crystal & case & method & remark & result \\
\hline
gas-phase reaction BH2(iBu) → BH3 + Me2C=CH2 & - & ωB97M-V//PBE0-D3(BJ) & not checked against measurements & ΔH$_{rxn}$ at 298 K 123.1 kJ/mol; Gibbs free energy change of the reaction at 298 K and 1 bar 83 kJ/mol; Gibbs free energy change of the reaction at 500 K and 1 bar 55 kJ/mol; Gibbs free energy change of the reaction at 700 K and 1 bar 27 kJ/mol \\
gas-phase reaction cyclo[C(CH2CH3)CH2CH2CH2CH2CH] → cyclo[C(CH2CH3)CH2CH2CH2CHCH] + H & - & CCSD(T)//PBE0-D3(BJ) & not checked against measurements & Δ$_r$H(298 K) 349.1 kJ/mol \\
the gas-phase reaction AsH2(NEtMe) → AsH3 + MeN=CHMe & - & CCSD(T)//PBE0-D3(BJ) & not checked against measurements & ΔH$_{rxn}$ at 298 K 38.7 kJ/mol \\
gas-phase ligand exchange between HfI₄ and AlCl₃ to form HfClI₃ and AlCl₂I & - & r2SCAN-D4//ωB97X-D3(BJ) & not checked against measurements & Δ$_r$H(298 K) -4.4 kJ/mol \\
gas-phase reaction GaEt3 + NH3 → GaEt2(NH2) + C2H6 & - & ωB97M-V//PBE0-D3(BJ) & not checked against measurements & ΔH$_{rxn}$ at 298 K -69.8 kJ/mol; Gibbs free energy change of the reaction at 298 K and 1 bar -69 kJ/mol; Gibbs free energy change of the reaction at 500 K and 1 bar -70 kJ/mol; Gibbs free energy change of the reaction at 700 K and 1 bar -72 kJ/mol \\
the gas-phase reaction Al(N(CH3)2)2(MeCp) → Al(N(CH3)2)(MeCp) + N(CH3)2 & - & ωB97M(2)//PBE0-D3(BJ) & not checked against measurements & Δ$_r$H(298 K) 357.9 kJ/mol \\
the gas-phase reaction In(NMe2)3 + H2S → In(NMe2)2(SH) + HNMe2 & - & ωB97M(2)//PBE0-D3(BJ) & not checked against measurements & ΔH$_{rxn}$ at 298 K -88.0 kJ/mol \\
Ga(CH$_3$)$_3$ + SiF$_2$ → Ga(SiF$_2$CH$_3$)(CH$_3$)$_2$ (insertion, gas phase) & - & r2SCAN-D4//ωB97X-D3(BJ) & - & Δ$_r$H(298 K) -175.9 kJ/mol \\
the gas-phase ligand exchange Ir(acac)(CO)2 + SiCl4 → IrCl(CO)2 + SiCl3OC(CH3)(CHC(CH3)(O)) & acac: acetylacetonate & PW6B95-D3(BJ)//ωB97X-D3(BJ) & not checked against measurements & Δ$_r$H(298 K) 100.0 kJ/mol \\
the gas-phase protolysis TaBr5 + HCOOH → Ta(HCOO)Br4 + HBr & - & PBE0-D3(BJ)//ωB97X-D3(BJ) & the same calculation in ωB97M-V missed its lab check on transition metals' reaction enthalpies & Δ$_r$H(298 K) -10.3 kJ/mol \\
gas-phase reaction SiMe3(NC4H8) + NH3 → SiMe2(NH2)(NC4H8) + CH4 & NC4H8: pyrrolidino & PBE0-D3(BJ) & - & ΔH$_{rxn}$ at 298 K -60.4 kJ/mol; ΔS$_{rxn}$ at 298 K and 1 bar -6 J/(mol K) \\
gas-phase conversion of NbBr$_5$ to NbBr$_4$I via protonolysis by HI with release of HBr & - & ωB97M-V//ωB97X-D3(BJ) & this method missed its lab check on transition metals' reaction enthalpies & Δ$_r$H(298 K) 9.2 kJ/mol; Gibbs free energy change for the reaction at 100 °C and 1 bar 6.5 kJ/mol; Gibbs free energy change for the reaction at 200 °C and 1 bar 5.9 kJ/mol; Gibbs free energy change for the reaction at 300 °C and 1 bar 5.4 kJ/mol; Gibbs free energy change for the reaction at 400 °C and 1 bar 4.9 kJ/mol \\
the gas-phase reaction GeMe3(NHiPr) → GeMe3(NH2) + propene & - & ωB97M-V//PBE0-D3(BJ) & not checked against measurements & ΔH$_{rxn}$ at 298 K 65.0 kJ/mol; Gibbs free energy change of the reaction at 298 K and 1 bar 11 kJ/mol; Gibbs free energy change of the reaction at 500 K and 1 bar -27 kJ/mol; Gibbs free energy change of the reaction at 700 K and 1 bar -66 kJ/mol \\
the gas-phase reaction SiCl3OH → SiCl2O + HCl & - & r2SCAN-D4//PBE0-D3(BJ) & not checked against measurements & Δ$_r$H(298 K) 280.5 kJ/mol \\
exchange reaction SiH$_2$Cl$_2$(g) + AlH$_3$(g) → SiH$_3$Cl(g) + AlH$_2$Cl(g) & - & PBE0-D3(BJ)//ωB97X-D3(BJ) & not checked against measurements & Δ$_r$H(298 K) -68.6 kJ/mol \\
homogeneous gas reaction in which Ni(CO)$_3$ oxidatively adds SiH$_2$Cl$_2$ to afford NiH(SiHCl$_2$)(CO)$_3$ & - & ωB97M-V//ωB97X-D3(BJ) & this method missed its lab check on transition metals' reaction enthalpies; the bond is only partly broken in the product & Δ$_r$H(298 K) -27.0 kJ/mol; Gibbs free energy change for the reaction at 100 °C and 1 bar 31.7 kJ/mol; Gibbs free energy change for the reaction at 200 °C and 1 bar 48.3 kJ/mol; Gibbs free energy change for the reaction at 300 °C and 1 bar 64.8 kJ/mol; Gibbs free energy change for the reaction at 400 °C and 1 bar 81.3 kJ/mol \\
the gas-phase reaction Ti(NEt2)4 + H2O → Ti(NEt2)3(OH) + HNEt2 & - & ωB97M-V//PBE0-D3(BJ) & not checked against measurements & ΔH$_{rxn}$ at 298 K -64.1 kJ/mol; Gibbs free energy change of the reaction at 298 K and 1 bar -79 kJ/mol; Gibbs free energy change of the reaction at 500 K and 1 bar -91 kJ/mol; Gibbs free energy change of the reaction at 700 K and 1 bar -101 kJ/mol \\
gas-phase reaction Ir(hfac)(CO)2 → Ir(hfac)(CO) + CO & hfac: hexafluoroacetylacetonate & r2SCAN+rVV10//PBE0-D3(BJ) & not checked against measurements & Δ$_r$H(298 K) 310.9 kJ/mol \\
the gas-phase reaction SnCl3(NiPr2) → SnHCl3 + iPrN=CMe2 & - & CCSD(T)//PBE0-D3(BJ) & not checked against measurements & ΔH$_{rxn}$ at 298 K 82.2 kJ/mol \\
gas-phase reaction As(OtBu)3 → As(OH)(OtBu)2 + Me2C=CH2 & - & ωB97M-V//PBE0-D3(BJ) & not checked against measurements & ΔH$_{rxn}$ at 298 K 58.0 kJ/mol; Gibbs free energy change of the reaction at 298 K and 1 bar -1 kJ/mol; Gibbs free energy change of the reaction at 500 K and 1 bar -43 kJ/mol; Gibbs free energy change of the reaction at 700 K and 1 bar -85 kJ/mol \\
gas-phase reaction In(NMe2)3 → InH(NMe2)2 + MeN=CH2 & - & ωB97M(2)//PBE0-D3(BJ) & not checked against measurements & ΔH$_{rxn}$ at 298 K 81.6 kJ/mol \\
gas-phase reaction AlMe2(nPr) → AlHMe2 + propene & - & r2SCAN-D4//PBE0-D3(BJ) & not checked against measurements & ΔH$_{rxn}$ at 298 K 114.4 kJ/mol \\
gas-phase oxidative addition Ru(acac)2(CO) + HCl → RuH(acac)2Cl(CO) & acac: acetylacetonate & ωB97M-V//ωB97X-D3(BJ) & this method missed its lab check on transition metals' reaction enthalpies; a species has a lower, rearranged form & Δ$_r$H(298 K) 35.0 kJ/mol; Gibbs free energy change for the reaction at 100 °C and 1 bar 89.2 kJ/mol; Gibbs free energy change for the reaction at 200 °C and 1 bar 103.9 kJ/mol; Gibbs free energy change for the reaction at 300 °C and 1 bar 118.6 kJ/mol; Gibbs free energy change for the reaction at 400 °C and 1 bar 133.1 kJ/mol \\
the gas-phase abstraction VCl4 + SiH3 → VCl3 + SiH3Cl & - & PW6B95-D3(BJ)//ωB97X-D3(BJ) & the same calculation in ωB97M-V missed its lab check on transition metals' reaction enthalpies & Δ$_r$H(298 K) -170.0 kJ/mol \\
gas-phase reaction RhCp(C2H4)2 + NH3 → Rh(NH2)(C2H4)2 + CpH & - & r2SCAN-D4//PBE0-D3(BJ) & not checked against measurements & ΔH$_{rxn}$ at 298 K 195.7 kJ/mol \\
gas-phase reaction AsH2(SiMe3) → AsH + SiHMe3 & - & PBE0-D3(BJ) & not checked against measurements & ΔH$_{rxn}$ at 298 K 193.5 kJ/mol; ΔS$_{rxn}$ at 298 K and 1 bar 135 J/(mol K) \\
vapor-phase conversion of TiBr$_4$ to Ti((CH$_3$)$_3$CNH)Br$_3$ by protonolysis with (CH$_3$)$_3$CNH$_2$ (byproduct HBr) & - & ωB97M-V//ωB97X-D3(BJ) & this method missed its lab check on transition metals' reaction enthalpies & Δ$_r$H(298 K) 28.5 kJ/mol; Gibbs free energy change for the reaction at 100 °C and 1 bar 30.3 kJ/mol; Gibbs free energy change for the reaction at 200 °C and 1 bar 31.2 kJ/mol; Gibbs free energy change for the reaction at 300 °C and 1 bar 32.0 kJ/mol; Gibbs free energy change for the reaction at 400 °C and 1 bar 32.8 kJ/mol \\
gas-phase reaction RuCp(dmpd) + NH3 → RuCp(NH2) + Hdmpd & dmpd: 2,4-dimethylpentadienyl & CCSD(T)//PBE0-D3(BJ) & not checked against measurements & ΔH$_{rxn}$ at 298 K 229.7 kJ/mol \\
gas-phase reaction RuCl2(CO)3 → RuCl(CO)3 + Cl & - & RPBE//PBE0-D3(BJ) & not checked against measurements & Δ$_r$H(298 K) 283.6 kJ/mol \\
gas-phase reaction SiMe3(NHiPr) → SiMe3(NH2) + propene & - & PBE0-D3(BJ) & not checked against measurements & ΔH$_{rxn}$ at 298 K 76.6 kJ/mol; ΔS$_{rxn}$ at 298 K and 1 bar 177 J/(mol K) \\
gas-phase protolysis MoH2Cp2 + HCOOH → MoH2(HCOO)Cp + CpH & - & ωB97M-V//ωB97X-D3(BJ) & this method missed its lab check on transition metals' reaction enthalpies; a ground state's spin is unsure & Δ$_r$H(298 K) 143.2 kJ/mol; Gibbs free energy change for the reaction at 100 °C and 1 bar 125.1 kJ/mol; Gibbs free energy change for the reaction at 200 °C and 1 bar 120.4 kJ/mol; Gibbs free energy change for the reaction at 300 °C and 1 bar 115.7 kJ/mol; Gibbs free energy change for the reaction at 400 °C and 1 bar 111.1 kJ/mol \\
gas-phase reaction Mo(CH2CHCH2)4 → MoH(CH2CHCH2)3 + CH2CCH2 & - & optB88-vdW//PBE0-D3(BJ) & not checked against measurements & Δ$_r$H(298 K) 191.4 kJ/mol \\